First-principles data

CrGeIr₂ in Fm-3m was studied in hybrid DFT (HSE06) (remark: doubtful: it includes the strain energy of another functional's geometry), where its E_form equals -0.3 eV/atom.
FeIY in P-3m1 (on the lattice of YGaI) was studied in vdW-DF2, where its computed energy gap equals 0.0 eV.
LuN₂OTa in P4mm (at 10 GPa) was studied in HSE12s+SOC, where its electron effective mass m* equals 0.24 m_0.
Within DFT (r2SCAN), MoBO4 in I-4 is found to have a largest on-site spin moment of 0.817 μB and a median optical transition energy of 6.644 eV.
Within mBEEF, C₃₄H₂₀F₄O₂ in P-1 (remark: doubtful) is found to have an electron effective mass m* of 3.14 m_0.
Within hybrid DFT (HSE06), PbS₃Sn₂ in I4/mmm is found to have a computed Eg (direct) of 0.188 eV.
Within DFT (r2SCAN), Ru4NiCu3Al8 in Amm2 is found to have an atomic volume of 13 Å³ per atom.
Bi4As2Te3 in P-3m1 was studied in rVV10, where its bulk modulus equals 39 GPa.